First-principles data

Crystal  Symmetry  System  Functional  Remark  Formation energy E_f [eV]
cubic barium disilicide (BaSi2)  P4332  neutral silicon self-interstitial (Si_i), Si-rich environment, 24 atoms per supercell  DFT (PBEsol)  -  2.4
Ga7P3AsSb3  Cm  neutral Ga vacancy (site 1 of 7), 42-atom cell, from the pure elements  r²SCAN+D3(BJ)  doubtful  1.8
triclinic Al2Ga4As5Sb  P1  neutral aluminum antisite on the gallium site (Al_Ga) (site 2 of 4), 24-atom cell, μ_i = μ_i(pure element)  DFT (PBEsol)  -  -0.3
monoclinic Ni3TiSi4  Pm  neutral nickel antisite on the titanium site (Ni_Ti), 32-atom cell, μ_i = μ_i(pure element)  DFT (PBEsol)  -  -0.2
ZrTiSn  P31m  neutral Ti vacancy, 27-atom cell, from the pure elements  HSE06 hybrid DFT  doubtful: it includes the strain energy of another functional's geometry  1.9
orthorhombic PdSr3  Cmcm  neutral palladium vacancy (V_Pd), Pd-rich environment, 24 atoms per supercell  HSE06 hybrid DFT  doubtful: it includes the strain energy of another functional's geometry  1.8
tetragonal PdO  P42/mmc  neutral F interstitial, 32-atom cell, O-rich  vdW-DF2  doubtful: it includes the strain energy of another functional's geometry  0.5
NaAg2PS4  I-42m  neutral Ag vacancy, 32-atom cell, from the pure elements  r²SCAN+D3(BJ)-ATM  doubtful: it includes the strain energy of another functional's geometry  0.8
orthorhombic NiZrSi  Imm2  neutral zirconium self-interstitial (Zr_i), 24-atom cell, μ_i = μ_i(pure element)  vdW-DF-C09  doubtful: it includes the strain energy of another functional's geometry  3.7
orthorhombic TaGa2SbO8  Cmmm  neutral gallium vacancy (V_Ga), 24-atom cell, μ_i = μ_i(pure element)  DFT (PBEsol)  -  10.2
Li2UN2  P-3m1  neutral Li-on-U antisite, 30-atom cell, from the pure elements  BLYP  doubtful: it includes the strain energy of another functional's geometry  -0.6
orthorhombic Rb2AsP2  Fmmm  neutral phosphorus antisite on the arsenic site (P_As), 50-atom cell, μ_i = μ_i(pure element)  MS-PBEl  doubtful: it includes the strain energy of another functional's geometry  -0.2
W2SeTe3  P-3m1  neutral W-on-Te antisite (site 1 of 3), 48-atom cell, from the pure elements  DFT (PBEsol)  doubtful: it includes the strain energy of another functional's geometry  4.4
tetragonal ZnCuY2As2O2  P-4m2  neutral copper antisite on the yttrium site (Cu_Y), 32-atom cell, μ_i = μ_i(pure element)  r²SCAN+SOC  doubtful: it includes the strain energy of another functional's geometry  7.8
monoclinic BiLaRb2S4  P2/m  neutral sulfur vacancy (V_S) (next to 2 Bi and 1 La), 32-atom cell, μ_i = μ_i(pure element)  DFT (PBEsol)  -  2.7
InGa3P2As2  P-4m2  neutral Ga-on-In antisite, 32-atom cell, from the pure elements  HSE06 hybrid DFT  doubtful: it includes the strain energy of another functional's geometry  -0.4
rhombohedral Ga8P7As  R3  neutral arsenic antisite on the gallium site (As_Ga) (site 3 of 4), 32-atom cell, μ_i = μ_i(pure element)  HSE06 hybrid DFT  doubtful: it includes the strain energy of another functional's geometry  1.7
CsRbCa2Bi2  P4mm  neutral Ca vacancy, 24-atom cell, from the pure elements  r2SCAN meta-GGA  -  3.5
orthorhombic Co2USi2  Fmmm  neutral uranium vacancy (V_U), 30-atom cell, μ_i = μ_i(pure element)  DFT (PBEsol)  doubtful  3.3
monoclinic Al2InSc4N7  Cm  neutral scandium vacancy (V_Sc) (site 4 of 4), 42-atom cell, μ_i = μ_i(pure element)  DFT-LDA  doubtful: it includes the strain energy of another functional's geometry  9.2
orthorhombic Al2Ga5InN8  C222  neutral interstitial hydrogen (H_i), 32-atom cell, μ_i = μ_i(pure element)  DFT (PBEsol)  -  2.5
GeSi5C5Sn  P2  neutral Si vacancy (site 2 of 3), 24-atom cell, from the pure elements  DFT-LDA  doubtful: it includes the strain energy of another functional's geometry  2.4
tetragonal AuPd3La2As4  P-4m2  neutral palladium vacancy (V_Pd) (5-fold site), 30-atom cell, μ_i = μ_i(pure element)  DFT (PBEsol)  -  1.3
monoclinic AuAsTe4  C2/m  neutral gold self-interstitial (Au_i), 36-atom cell, μ_i = μ_i(pure element)  r2SCAN meta-GGA  -  1.3